First-principles data

S_Si on the film side of the a-Ti₀.₅₀(Si,Ge)0.50/Si₀.₅Ge₀.₅ contact (wide sample 5, site 6, neighbors: 5 Ti + 1 Ge + 1 Si) was studied in PET-MAD (a learned potential, unrelaxed), where its segregation energy from the bulk equals -2.24 eV.
Within MP2 (Psi4), the oxidative addition of the H₃Si–OSiH₃ bond to Al(CH₃) is found to have a binding energy of the complex of 14.03 kJ/mol, an insertion barrier of 15.97 kJ/mol and a reaction energy of -175.67 kJ/mol.
sample 23 of the contact of amorphous Ti₀.₅₀Si₀.₅₀ on silicon with Si replaced by B at plane 4, site 1 (4 Si neighbours) was studied in r2SCAN meta-GGA, where its volume added by the dopant equals -11.2 Å³, its energy left once the dopant is taken out equals 0.00032 eV and its volume change left once the dopant is taken out, in size equals 0.061 Å³.
Within PET-MAD (a learned potential), a (10-12) grain boundary in Ru with a vacancy at the loose site in a 3-fold supercell is found to have a segregation energy per defect of 0.0955 eV, a boundary energy of 1.48 J/m² and an excess volume of 0.330 Å.
Within r2SCAN meta-GGA, the S-doped a-Ti₀.₅₀Si₀.₅₀ contact on Si (sample 18, dopant on Si site 2 in the film, next to 4 Si) is found to have a volume added by the dopant of 1.12 Å³, an energy left once the dopant is taken out of -0.00019 eV and a volume change left once the dopant is taken out, in size of 0.0055 Å³.
Si hopping along O-Si⁴⁺-O at a Si(001)/SiO2 interface, model A (around 31: Si-O-Si 161° and 148°) was studied in HSE06 hybrid DFT, where its formation energy relative to the atom in crystalline Si equals 4.63 eV and its energy change in the hop equals -0.871 eV.
Within r2SCAN (VASP, relaxed), antimony incorporated interstitially in an amorphous Ti₀.₅₀Ge₀.₅₀ film contacting Ge (site 1 of sample 1, with 3 titanium and 5 germanium neighbors) is found to have a segregation energy from the bulk of -0.759 eV, a shift of the electron barrier of -0.0671 eV and a volume added by the dopant of 7.46 Å³.
N migration along the CH₂–Si⁴⁺–CH₂ path (each CH₂ replacing O) at the Si(110)/SiO₂ interface under -1.2% strain (model A, around site 30, Si–O–Si angles of 143° and 138°) was studied in r2SCAN (CP2K, relaxed), where its energy change in the hop equals 2.80 eV and its migration barrier equals 4.47 eV.